DFT results

La,Gd-codoped polar orthorhombic (Pca2_1) Hf0.5Zr0.5O2 with La on 6.25% and Gd on 6.25% of the cation sites and compensating vacancies on 3.12% of the O sites, fully relaxed, single Hf14Zr14La2Gd2O62 SQS | r2SCAN+rVV10 | mean net Bader charge of La: 2.15 e | mean net Bader charge of Hf: 2.72 e | mean net Bader charge of Zr: 2.68 e | mean net Bader charge of Gd: 2.20 e | mean net Bader charge of O: -1.36 e